First-principles data

r²SCAN predicts that RhAuBi4 (space group P4/mmm) has a magnetization M of 0.0 μ_B/atom.
r²SCAN predicts that YRu₂P₂ (space group I4/mmm, tetragonal) has a magnetization M of 0.0 μ_B/atom.
r²SCAN+rVV10 predicts that Hg₂Sb₃Cl (space group C2/c, monoclinic) has a magnetization M of 0.0 μ_B/atom.
r²SCAN predicts that Ba₂YAsO₆ (space group Fm3̄m, cubic) has a magnetization M of 0.0 μ_B/atom.